First-principles data

With r2SCAN meta-GGA, we obtain for Au3Ag4Ge (space group Immm) a V/N of 17.6 Å³ per atom.